First-principles data

DFT-LDA predicts that Rh substituting for Co in Ir7Co (Fm-3m) (1 in 4) (remark: doubtful: it includes the strain energy of another functional's geometry) has an energy of substitution of -0.3 eV. PET-MAD-S 1.6 (machine-learned potential) predicts that As substituting for Si in Y3Ag3Si2Ge (P31m) (1 in 6) has an energy of substitution of -1.1 eV. GGA-PBEsol predicts that cadmium substituting for titanium (Cd_Ti) in δ′-dititanium nitride (substituted fraction x = 1/20) has an energy of substitution of 3.7 eV. OFR2 predicts that Mn substituting for Pt in PtIn2 (Fm-3m) (1 in 8) has an energy of substitution of 2.2 eV. MACE-MPA-0 (machine-learned potential) predicts that Mg substituting for In (12-fold site) in LaFeIn5 (P4/mmm) (1 in 20) (remark: not the ground state) has an energy of substitution of 0.2 eV. MS-B86bl predicts that Ca substituting for Y in YSi2 (P6/mmm) (1 in 8) (remark: doubtful: it includes the strain energy of another functional's geometry) has an energy of substitution of 0.9 eV. PET-OMat-S (machine-learned potential) predicts that hafnium substituting for indium (Hf_In) in chalcopyrite copper indium sulfide (I4̄2d) (substituted fraction x = 1/8) has an energy of substitution of -1.3 eV. r2SCAN+D3(BJ) gives zinc substituting for gallium (Zn_Ga) (4-fold site) in La₂Pd₄Ga₃Si (C222) (substituted fraction x = 1/9) (remark: doubtful: it includes the strain energy of another functional's geometry) an energy of substitution of 0.4 eV. r2SCAN meta-GGA predicts that Zr substituting for Sc in Mg9LaSc2 (C2/m) (1 in 6) has an energy of substitution of 0.5 eV. GGA-PBEsol predicts that Sr substituting for Ti in Heusler TiCo2Al (Fm-3m) (1 in 8) has an energy of substitution of 4.6 eV. optB88-vdW predicts that As substituting for Si in MgLaPdSi2 (I-4m2) (1 in 10) (remark: doubtful: it includes the strain energy of another functional's geometry) has an energy of substitution of -0.6 eV. GGA-PBEsol predicts that vanadium substituting for molybdenum in ZnMoO₄ (zinc molybdate) (P2₁/c) (substituted fraction x = 1/4) has an energy of substitution of 1.2 eV. rMS-RPBEl gives iodine substituting for sulfur (I_S) (site 4 of 10) in Hf₂Zr₂NbS₁₀ (P3m1) (substituted fraction x = 1/30) (remark: doubtful: it includes the strain energy of another functional's geometry) an energy of substitution of 0.8 eV. WC gives bismuth substituting for tin (Bi_Sn) (site 2 of 3) in ordered Sn₀.₅Ge₀.₅Te (C2) (substituted fraction x = 1/9) (remark: doubtful: it includes the strain energy of another functional's geometry) an energy of substitution of 0.6 eV. PET-OMat-S (machine-learned potential) gives silver substituting for zinc (Ag_Zn) in ordered Cd₀.₂₅Hg₀.₂₅Zn₀.₅S (P4̄2m) (substituted fraction x = 1/8) an energy of substitution of 1.8 eV. GGA-PBEsol predicts that Nb substituting for Ta in MgTaNi2 (P4/mmm) (1 in 8) has an energy of substitution of 0.2 eV. r2SCAN meta-GGA gives Si substituting for P (site 2 of 5) in In6P5As (Pm) (1 in 10) an energy of substitution of 1.9 eV. GGA-PBEsol predicts that Rh substituting for Sn in Cu2ZnSnS4 (I-42m) (1 in 5) has an energy of substitution of 1.3 eV. DFT-LDA gives indium substituting for lead (In_Pb) in PbB₄O₇ (lead tetraborate) (Pmn2₁) (substituted fraction x = 1/4) (remark: doubtful: it includes the strain energy of another functional's geometry) an energy of substitution of 1.4 eV. r2SCAN+rVV10 gives Zn substituting for Cu in CoCuIn2 (P4/mmm) (1 in 8) an energy of substitution of 0.4 eV. r2SCAN meta-GGA predicts that Zr substituting for Gd in GdH2O2Cl (P21/m) (1 in 4) has an energy of substitution of 2.4 eV. WC predicts that As substituting for Sb in LaYSbBi (R3m) (1 in 7) (remark: doubtful: it includes the strain energy of another functional's geometry) has an energy of substitution of -0.6 eV. r2SCAN-L gives Br substituting for F in elpasolite-type K2LiFeF6 (Fm-3m) (1 in 24) (remark: doubtful: it includes the strain energy of another functional's geometry) an energy of substitution of 3.5 eV. PET-OMAD-S (machine-learned potential) predicts that tin substituting for hafnium (Sn_Hf) in HfTe₅ (hafnium pentatelluride) (Cmcm) (substituted fraction x = 1/6) (remark: doubtful: it includes the strain energy of another functional's geometry) has an energy of substitution of 3.5 eV. r2SCAN+rVV10 predicts that cadmium substituting for antimony (Cd_Sb) (site 3 of 3) in Mo₂Sb₃ (C2/m) (substituted fraction x = 1/18) (remark: doubtful: it includes the strain energy of another functional's geometry) has an energy of substitution of 0.9 eV. r2SCAN+rVV10 predicts that sulfur substituting for selenium (S_Se) (site 3 of 4) in HfZr₂TaSe₈ (P2/m) (substituted fraction x = 1/16) has an energy of substitution of -0.4 eV. r2SCAN+rVV10 predicts that cobalt substituting for bismuth (Co_Bi) in SrBi₂O₆ (P3̄1m) (substituted fraction x = 1/6) has an energy of substitution of 1.0 eV. HSE06 hybrid DFT predicts that Na substituting for Sr in Sr2PdGa10 (I4/mmm) (1 in 4) has an energy of substitution of 1.6 eV. GGA-PBEsol gives vanadium substituting for tantalum in A15 Ta₃Au (Pm3̄n) (substituted fraction x = 1/24) an energy of substitution of 0.0 eV. r2SCAN+SOC gives Bi substituting for Sb in La2CuSbS5 (Ima2) (1 in 4) (remark: doubtful: it includes the strain energy of another functional's geometry) an energy of substitution of 0.2 eV. r2SCAN+rVV10 gives Nb substituting for V in CsVN2 (Fd-3m) (1 in 8) an energy of substitution of 0.0 eV. PET-MAD-S 1.6 (machine-learned potential) gives iodine substituting for bromine (I_Br) in Fr₂LuAgBr₆ (I4/mmm) (substituted fraction x = 1/18) an energy of substitution of 0.6 eV.